Calculated properties

Formula & System & Method & Remark & Result \\
\hline
amorphous indium gallium zinc oxide with an atomic ratio of In:Ga:Zn = 2:3:1 & In atom (bonded to 5 O; 3.42 Å from the defect) at an O vacancy with one H 2.5 Å away (charge -1; as H on metal; the missing O was bonded to 2 Ga and 1 Zn; the metals nearest to the vacant site are Ga at 1.4 Å, Zn at 1.6 Å, Ga at 2.9 Å, Ga at 3.4 Å and Zn at 3.4 Å) & r2SCAN & not checked against measurements; a learned potential made the glass; metals trap two of the electrons, and in HSE06 such forms are almost never as stable as charge +1; without the cell's charged background, about 0.2 eV higher per unit of positive charge; with the core hole its sign may differ & initial-state In 1s core-level shift (CLS) from the mean In binding energy in the defect-free film 0.17 eV; initial-state In 1s core-level binding energy shift relative to the same atom in the defect-free structure 0.00 eV \\
amorphous indium gallium zinc oxide with an atomic ratio of In:Ga:Zn = 3:1:1 & In atom (bonded to 4 O; to 5 O without the defect; 2.50 Å from the defect) at an O vacancy holding one H (charge +1; as H on metal; the missing O was bonded to 2 In and 2 Zn; nearest metals Zn at 1.9 Å, Zn at 1.9 Å, In at 2.1 Å, In at 2.5 Å and Zn at 3.7 Å) & r2SCAN & not checked against measurements; a learned potential made the glass; without the cell's charged background, about 0.2 eV higher per unit of positive charge; with the core hole its sign may differ & initial-state In 1s core-level shift (CLS) from the mean In binding energy in the defect-free film -0.05 eV; initial-state In 1s core-level binding energy shift relative to the same atom in the defect-free structure 0.05 eV \\
amorphous In-Zn-O with In:Zn = 5:1 & In atom (bonded to 6 O; 3.55 Å from the defect) at interstitial H (charge -1; as H on metal; nearest metals In at 1.9 Å, In at 1.9 Å, In at 3.1 Å, In at 3.3 Å and Zn at 3.4 Å) & r2SCAN & not checked against measurements; a learned potential made the glass; usually not the lowest form at this charge; without the cell's charged background, about 0.2 eV higher per unit of positive charge; with the core hole its sign may differ & initial-state In 1s core-level shift (CLS) from the mean In binding energy in the defect-free film -0.29 eV; initial-state In 1s core-level binding energy shift relative to the same atom in the defect-free structure -0.03 eV \\
amorphous In-Zn oxide (In:Zn = 2:1) & In atom (bonded to 5 O; 3.55 Å from the defect) at an O vacancy holding one H (charge -1; as H on metal; the missing O was bonded to 3 In; nearest metals In at 1.8 Å, In at 2.1 Å, In at 2.7 Å, In at 3.5 Å and In at 3.6 Å) & r2SCAN & not checked against measurements; a learned potential made the glass; it may ionize in a larger cell; metals trap two of the electrons, and in HSE06 such forms are almost never as stable as charge +1; without the cell's charged background, about 0.2 eV higher per unit of positive charge; with the core hole its sign may differ & initial-state In 1s core-level shift (CLS) from the mean In binding energy in the defect-free film -0.14 eV; initial-state In 1s core-level binding energy shift relative to the same atom in the defect-free structure 0.12 eV \\
amorphous InGaZnO4 (cooled at 3 K/ps) & In atom (bonded to 4 O and 1 H; to 6 O without the defect; 1.77 Å from the defect) at an O vacancy holding one H (charge -1; as H on metal; the missing O was bonded to 1 In, 1 Ga and 2 Zn; nearest metals Zn at 1.3 Å, Ga at 1.9 Å, Zn at 1.9 Å, In at 2.6 Å and Ga at 3.2 Å) & r2SCAN & not checked against measurements; a learned potential made the glass; it may ionize in a larger cell; metals trap two of the electrons, and in HSE06 such forms are almost never as stable as charge +1; without the cell's charged background, about 0.2 eV higher per unit of positive charge; with the core hole its sign may differ & initial-state In 1s core-level shift (CLS) from the mean In binding energy in the defect-free film -0.12 eV; initial-state In 1s core-level binding energy shift relative to the same atom in the defect-free structure -0.09 eV \\
amorphous In-Zn-O with In:Zn = 1:2 & In atom (bonded to 5 O; 3.58 Å from the defect) at an O vacancy holding one H (charge -1; as H on metal; the missing O was bonded to 2 In and 2 Zn; nearest metals In at 1.9 Å, Zn at 2.1 Å, Zn at 2.1 Å, In at 2.2 Å and Zn at 3.5 Å) & r2SCAN & not checked against measurements; a learned potential made the glass; it may ionize in a larger cell; metals trap two of the electrons, and in HSE06 such forms are almost never as stable as charge +1; without the cell's charged background, about 0.2 eV higher per unit of positive charge; with the core hole its sign may differ & initial-state In 1s core-level shift (CLS) from the mean In binding energy in the defect-free film 0.31 eV; initial-state In 1s core-level binding energy shift relative to the same atom in the defect-free structure 0.06 eV \\
amorphous In-Ga-O with In:Ga = 3:1 & In atom (bonded to 6 O; 3.90 Å from the defect) at interstitial H (charge -1; as a hydroxyl; nearest metals In at 2.6 Å, In at 2.6 Å, In at 2.9 Å, In at 3.2 Å and In at 3.5 Å) & r2SCAN & not checked against measurements; a learned potential made the glass; metals trap two of the electrons, and in HSE06 such forms are almost never as stable as charge +1; without the cell's charged background, about 0.2 eV higher per unit of positive charge; with the core hole its sign may differ & initial-state In 1s core-level shift (CLS) from the mean In binding energy in the defect-free film -0.13 eV; initial-state In 1s core-level binding energy shift relative to the same atom in the defect-free structure 0.15 eV \\
amorphous In-Ga-Zn oxide (In:Ga:Zn = 4:1:1) & In atom (bonded to 5 O; 3.12 Å from the defect) at interstitial H (charge -1; as H on metal; nearest metals Zn at 1.7 Å, In at 1.9 Å, In at 3.1 Å, Zn at 3.2 Å and In at 3.2 Å) & r2SCAN & not checked against measurements; a learned potential made the glass; usually not the lowest form at this charge; without the cell's charged background, about 0.2 eV higher per unit of positive charge; with the core hole its sign may differ & initial-state In 1s core-level shift (CLS) from the mean In binding energy in the defect-free film -0.19 eV; initial-state In 1s core-level binding energy shift relative to the same atom in the defect-free structure 0.19 eV \\
amorphous indium gallium zinc oxide with an atomic ratio of In:Ga:Zn = 5:1:6 & In atom (bonded to 5 O; 2.76 Å from the defect) at an O vacancy holding two H (charge +2; as one H on metal and a hydroxyl; the missing O was bonded to 1 In and 2 Zn; nearest metals Zn at 1.9 Å, Zn at 2.0 Å, In at 2.2 Å, Zn at 2.7 Å and Zn at 3.1 Å) & r2SCAN & not checked against measurements; a learned potential made the glass; without the cell's charged background, about 0.2 eV higher per unit of positive charge; with the core hole its sign may differ & initial-state In 1s core-level shift (CLS) from the mean In binding energy in the defect-free film 0.08 eV; initial-state In 1s core-level binding energy shift relative to the same atom in the defect-free structure 0.21 eV \\
amorphous indium gallium zinc oxide with an atomic ratio of In:Ga:Zn = 10:1:1 & In atom (bonded to 5 O; 3.25 Å from the defect) at interstitial H (charge +1; as a hydroxyl; nearest metals In at 2.5 Å, In at 2.6 Å, In at 2.6 Å, In at 2.7 Å and In at 3.2 Å) & r2SCAN & not checked against measurements; a learned potential made the glass; without the cell's charged background, about 0.2 eV higher per unit of positive charge; with the core hole its sign may differ & initial-state In 1s core-level shift (CLS) from the mean In binding energy in the defect-free film 0.30 eV; initial-state In 1s core-level binding energy shift relative to the same atom in the defect-free structure 0.06 eV \\
amorphous In-Ga-O with In:Ga = 2:1 & In atom (bonded to 6 O; to 7 O without the defect; 3.15 Å from the defect) at interstitial H (charge -1; as a hydroxyl; nearest metals Ga at 2.4 Å, In at 2.6 Å, Ga at 2.8 Å, In at 3.0 Å and In at 3.1 Å) & r2SCAN & not checked against measurements; a learned potential made the glass; metals trap two of the electrons, and in HSE06 such forms are almost never as stable as charge +1; without the cell's charged background, about 0.2 eV higher per unit of positive charge; with the core hole its sign may differ & initial-state In 1s core-level shift (CLS) from the mean In binding energy in the defect-free film 0.07 eV; initial-state In 1s core-level binding energy shift relative to the same atom in the defect-free structure -0.21 eV \\
amorphous In-Zn-O with In:Zn = 1:1 & In atom (bonded to 5 O and 1 H; to 6 O without the defect; 2.31 Å from the defect) at an O vacancy holding two H (charge +2; as one H on metal and a hydroxyl; the missing O was bonded to 3 In and 1 Zn; nearest metals Zn at 1.8 Å, In at 2.2 Å, In at 2.3 Å, In at 2.8 Å and In at 3.0 Å) & r2SCAN & not checked against measurements; a learned potential made the glass; without the cell's charged background, about 0.2 eV higher per unit of positive charge; with the core hole its sign may differ & initial-state In 1s core-level shift (CLS) from the mean In binding energy in the defect-free film 0.48 eV; initial-state In 1s core-level binding energy shift relative to the same atom in the defect-free structure 0.50 eV \\
amorphous In$_2$O$_3$ & In atom (bonded to 6 O; 2.56 Å from the defect) at interstitial H (charge +1; as a hydroxyl; nearest metals In at 2.6 Å, In at 2.7 Å, In at 2.8 Å, In at 2.9 Å and In at 2.9 Å) & r2SCAN & not checked against measurements; a learned potential made the glass; without the cell's charged background, about 0.2 eV higher per unit of positive charge; with the core hole its sign may differ & initial-state In 1s core-level shift (CLS) from the mean In binding energy in the defect-free film 0.21 eV; initial-state In 1s core-level binding energy shift relative to the same atom in the defect-free structure -0.04 eV \\
amorphous In-Zn-O with In:Zn = 1:3 & In atom (bonded to 6 O; to 5 O without the defect; 3.59 Å from the defect) at an O vacancy holding one H (charge -1; as H on metal; the missing O was bonded to 3 In and 1 Zn; nearest metals In at 1.6 Å, In at 2.0 Å, Zn at 2.3 Å, In at 2.7 Å and In at 3.6 Å) & r2SCAN & not checked against measurements; a learned potential made the glass; it may ionize in a larger cell; metals trap two of the electrons, and in HSE06 such forms are almost never as stable as charge +1; without the cell's charged background, about 0.2 eV higher per unit of positive charge; with the core hole its sign may differ & initial-state In 1s core-level shift (CLS) from the mean In binding energy in the defect-free film -0.21 eV; initial-state In 1s core-level binding energy shift relative to the same atom in the defect-free structure -0.10 eV \\
amorphous In-Ga-O with In:Ga = 1:5 & In atom (bonded to 5 O; 3.52 Å from the defect) at interstitial H (charge -1; as H on metal; nearest metals Ga at 1.5 Å, Ga at 2.7 Å, Ga at 2.9 Å, In at 3.2 Å and Ga at 3.3 Å) & r2SCAN & not checked against measurements; a learned potential made the glass; usually not the lowest form at this charge; includes a lasting rearrangement of the glass; without the cell's charged background, about 0.2 eV higher per unit of positive charge; with the core hole its sign may differ & initial-state In 1s core-level shift (CLS) from the mean In binding energy in the defect-free film -0.27 eV; initial-state In 1s core-level binding energy shift relative to the same atom in the defect-free structure -0.05 eV \\
amorphous indium gallium zinc oxide with an atomic ratio of In:Ga:Zn = 3:2:1 & In atom (bonded to 5 O; 3.69 Å from the defect) at an O vacancy holding two H (charge +2; as one H on metal and a hydroxyl; the missing O was bonded to 3 In and 1 Ga; nearest metals In at 2.1 Å, In at 2.2 Å, Ga at 2.4 Å, In at 2.4 Å and Ga at 3.7 Å) & r2SCAN & not checked against measurements; a learned potential made the glass; without the cell's charged background, about 0.2 eV higher per unit of positive charge; with the core hole its sign may differ & initial-state In 1s core-level shift (CLS) from the mean In binding energy in the defect-free film 0.38 eV; initial-state In 1s core-level binding energy shift relative to the same atom in the defect-free structure 0.12 eV \\
amorphous In-Ga-O with In:Ga = 1:2 & In atom (bonded to 5 O; to 6 O without the defect; 2.40 Å from the defect) at an O vacancy (charge +2; the missing O was bonded to 2 In and 1 Ga; nearest metals Ga at 2.1 Å, In at 2.2 Å, In at 2.4 Å, Ga at 2.9 Å and Ga at 3.4 Å) & r2SCAN & not checked against measurements; a learned potential made the glass; without the cell's charged background, about 0.2 eV higher per unit of positive charge; with the core hole its sign may differ & initial-state In 1s core-level shift (CLS) from the mean In binding energy in the defect-free film -0.33 eV; initial-state In 1s core-level binding energy shift relative to the same atom in the defect-free structure 0.38 eV \\
amorphous In-Ga-Zn oxide (In:Ga:Zn = 1:2:1) & In atom (bonded to 6 O; 3.67 Å from the defect) at interstitial H (charge +1; as a hydroxyl; nearest metals Zn at 2.2 Å, Zn at 2.6 Å, Ga at 2.7 Å, Ga at 2.8 Å and In at 2.9 Å) & r2SCAN & not checked against measurements; a learned potential made the glass; without the cell's charged background, about 0.2 eV higher per unit of positive charge; with the core hole its sign may differ & initial-state In 1s core-level shift (CLS) from the mean In binding energy in the defect-free film 0.01 eV; initial-state In 1s core-level binding energy shift relative to the same atom in the defect-free structure 0.20 eV \\
amorphous indium gallium zinc oxide with an atomic ratio of In:Ga:Zn = 2:1:2 & In atom (with a share of the trapped electrons; neighbours O at 2.10, 2.13, 2.21 and 2.36 Å; nearest metal In at 2.86 Å; 2.94 Å from the defect) at interstitial H (charge -1; as a hydroxyl; nearest metals In at 2.6 Å, Zn at 2.6 Å, Zn at 2.6 Å, In at 2.7 Å and In at 2.8 Å) & r2SCAN & not checked against measurements; a learned potential made the glass; it may ionize in a larger cell; metals trap two of the electrons, and in HSE06 such forms are almost never as stable as charge +1; without the cell's charged background, about 0.2 eV higher per unit of positive charge; with the core hole its sign may differ & initial-state In 1s core-level shift (CLS) from the mean In binding energy in the defect-free film 0.13 eV; initial-state In 1s core-level binding energy shift relative to the same atom in the defect-free structure -0.28 eV \\
amorphous In-Ga-Zn oxide (In:Ga:Zn = 2:1:3) & In atom (neighbours O at 2.05, 2.05, 2.15, 2.24 and 2.28 Å; nearest metal Zn at 3.06 Å), defect-free, quenched sample 4 & r2SCAN & not checked against measurements; a learned potential made the glass & initial-state In 1s core-level shift (CLS) from the mean In binding energy in the defect-free film 0.17 eV \\
amorphous indium gallium zinc oxide with an atomic ratio of In:Ga:Zn = 2:1:1 & In atom (with a share of the trapped electrons; neighbours O at 2.12, 2.15, 2.18 and 2.29 Å; nearest metal Ga at 2.66 Å; 1.68 Å from the defect) at an O vacancy with one H 3.4 Å away (charge -1; as H on metal; the missing O was bonded to 3 In and 1 Zn; the metals nearest to the vacant site are Ga at 1.6 Å, In at 1.7 Å, In at 2.4 Å, Zn at 3.0 Å and In at 3.6 Å) & r2SCAN & not checked against measurements; a learned potential made the glass; metals trap two of the electrons, and in HSE06 such forms are almost never as stable as charge +1; without the cell's charged background, about 0.2 eV higher per unit of positive charge; with the core hole its sign may differ & initial-state In 1s core-level shift (CLS) from the mean In binding energy in the defect-free film 0.04 eV; initial-state In 1s core-level binding energy shift relative to the same atom in the defect-free structure 0.32 eV \\